We ran r2SCAN+rVV10 on antipolar orthorhombic (Pbca) HfO2 doped with 6.25 cat.% Sr, charge-compensated by oxygen vacancies on 3.12% of the O sites (clamped to the polar phase's (001) plane at +2% biaxial strain, in its own lowest orientation, one quasi-random Hf30Sr2O62 cell) (remark: not checked against measurements) and found that its ΔE vs. polar Pca21 film is -31.5 meV per formula unit.

When tetragonal (P42/nmc) Hf0.5Zr0.5O2 with Sc on 12.5% of the cation sites and compensating vacancies on 3.12% of the O sites (clamped to the polar phase's (111) plane at -2% biaxial strain, in its own lowest orientation, one quasi-random Hf14Zr14Sc4O62 cell) is calculated with LDA (remark: the same calculation in r2SCAN+rVV10 missed its lab check; the polar phase is strongly distorted), the ΔE vs. polar Pca21 film is -19.8 meV per formula unit.

When Ti-substituted HfO2 (monoclinic, P21/c) with a Ti cation fraction of 6.25% (clamped to the polar phase's (001) plane at +1% biaxial strain, in its own lowest orientation, one quasi-random Hf30Ti2O64 cell) is calculated with r²SCAN (remark: not checked against measurements), the ΔE vs. polar Pca21 film is -54.0 meV per formula unit.

We ran r2SCAN+rVV10 on Ce-doped polar orthorhombic ZrO2 (Pca2₁) with Ce on 6.25% of cation sites (clamped to the polar phase's (111) plane at +1% biaxial strain, in its own lowest orientation, one quasi-random Zr30Ce2O64 cell) (remark: not checked against measurements) and found that its ΔE vs. polar Pca21 film is 0.0 meV per formula unit.

We ran HSE06 on r2SCAN+rVV10 geometries on Mg-doped monoclinic Hf0.5Zr0.5O2 (P21/c) with Mg on 6.25% of cation sites and charge-compensating vacancies on 3.12% of O sites (clamped to the polar phase's (001) plane at 0% biaxial strain, in its own lowest orientation, one quasi-random Hf15Zr15Mg2O62 cell) (remark: not checked against measurements) and found that its ΔE vs. polar Pca21 film is -55.5 meV per formula unit.

When Ba-doped monoclinic Hf0.5Zr0.5O2 (P21/c) with Ba on 3.12% of cation sites and charge-compensating vacancies on 1.56% of O sites (clamped to the polar phase's (001) plane at +1% biaxial strain, in its own lowest orientation, one quasi-random Zr16Hf15BaO63 cell) is calculated with HSE06 on r2SCAN+rVV10 geometries (remark: not checked against measurements), the ΔE vs. polar Pca21 film is -42.4 meV per formula unit.

When antipolar orthorhombic (Pbca) Hf0.5Zr0.5O2 with Sr on 3.12% of the cation sites and compensating vacancies on 1.56% of the O sites (clamped to the polar phase's (111) plane at +1% biaxial strain, in its own lowest orientation, one quasi-random Zr16Hf15SrO63 cell) is calculated with r²SCAN (remark: not checked against measurements), the ΔE vs. polar Pca21 film is -8.2 meV per formula unit.

When HfO2 (polar orthorhombic Pca2₁) doped with La on 6.25% of the cation sublattice and charge-balanced by vacancies on 1.56% of O sites (clamped to the polar phase's (001) plane at +2% biaxial strain, in its own lowest orientation, one quasi-random Hf30La2O63 cell) is calculated with HSE06 on r2SCAN+rVV10 geometries (remark: not checked against measurements), the ΔE vs. polar Pca21 film is -11.4 meV per formula unit.

When polar orthorhombic (Pca21) Hf0.5Zr0.5O2 with Sn on 6.25% of the cation sites (clamped to the polar phase's (111) plane at 0% biaxial strain, in its own lowest orientation, one quasi-random Hf15Zr15Sn2O64 cell) is calculated with HSE06 on r2SCAN+rVV10 geometries (remark: not checked against measurements), the ΔE vs. polar Pca21 film is 0.0 meV per formula unit.

When polar orthorhombic (Pca21) HfO2 with Gd on 6.25% of the cation sites and compensating vacancies on 1.56% of the O sites (clamped to the polar phase's (001) plane at -2% biaxial strain, in its own lowest orientation, one quasi-random Hf30Gd2O63 cell) is calculated with LDA (remark: not checked against measurements), the ΔE vs. polar Pca21 film is -24.7 meV per formula unit.

When Zn-doped monoclinic ZrO2 (P21/c) with Zn on 3.12% of cation sites and charge-compensating vacancies on 1.56% of O sites (clamped to the polar phase's (001) plane at 0% biaxial strain, in its own lowest orientation, one quasi-random Zr31ZnO63 cell) is calculated with r²SCAN (remark: not checked against measurements), the ΔE vs. polar Pca21 film is -42.6 meV per formula unit.

We ran r²SCAN on Be-doped, O-deficient tetragonal ZrO2 (P42/nmc) with Be on 3.12% of cation sites and compensating vacancies on 1.56% of O sites (clamped to the polar phase's (001) plane at -2% biaxial strain, in its own lowest orientation, one quasi-random Zr31BeO63 cell) (remark: the same calculation in r2SCAN+rVV10 missed its lab check) and found that its ΔE vs. polar Pca21 film is -15.1 meV per formula unit.

When Y-doped, O-deficient tetragonal HfO2 (P42/nmc) with Y on 6.25% of cation sites and compensating vacancies on 1.56% of O sites (clamped to the polar phase's (111) plane at -1% biaxial strain, in its own lowest orientation, one quasi-random Hf30Y2O63 cell) is calculated with HSE06 on r2SCAN+rVV10 geometries (remark: the same calculation in r2SCAN+rVV10 missed its lab check; the tetragonal cell is distorted, and is tetragonal only on average), the ΔE vs. polar Pca21 film is 29.0 meV per formula unit.

We ran r²SCAN on substoichiometric antipolar Pbca ZrO2 missing 3.12% of its oxygen atoms, with the vacancies uncompensated (clamped to the polar phase's (001) plane at 0% biaxial strain, in its own lowest orientation, Zr32O62 cell) (remark: not checked against measurements) and found that its ΔE vs. polar Pca21 film is -12.3 meV per formula unit.

When tetragonal P42/nmc ZrO2 (clamped to the polar phase's (011) plane at +3% biaxial strain, in its own lowest orientation) is calculated with LDA (remark: the same calculation in r2SCAN+rVV10 missed its lab check; the tetragonal cell is distorted, and is tetragonal only on average), the ΔE vs. polar Pca21 film is 32.9 meV per formula unit.

When Zn-doped monoclinic Hf0.5Zr0.5O2 (P21/c) with Zn on 3.12% of cation sites and charge-compensating vacancies on 1.56% of O sites (clamped to the polar phase's (001) plane at +2% biaxial strain, in its own lowest orientation, one quasi-random Zr16Hf15ZnO63 cell) is calculated with HSE06 on r2SCAN+rVV10 geometries (remark: not checked against measurements), the ΔE vs. polar Pca21 film is -94.4 meV per formula unit.